DFT results

We ran r2SCAN+rVV10 on rescaled PBEsol geometries on the Mo impurity on the (111) surface of iridium [#225] (unreconstructed, with the B step (close-packed, with a triangular microfacet), on the vicinal (332) surface with terraces 12.5 Å wide, one Mo per 8.1 Å of step) (remark: this method missed its lab check) and found that its energy gain on moving from the preferred terrace site to the preferred step site (positive if more stable at the step) is 0.35 eV, its change in step energy per unit length on moving Mo from the terrace to the step is -42 meV/Å, its log10 of the step-to-terrace site occupancy ratio (most stable site of each, dilute Boltzmann estimate at 25 °C) is 5.8, its log10 of the step-to-terrace site occupancy ratio (most stable site of each, dilute Boltzmann estimate at 200 °C) is 3.7 and its log10 of the step-to-terrace site occupancy ratio (most stable site of each, dilute Boltzmann estimate at 400 °C) is 2.6.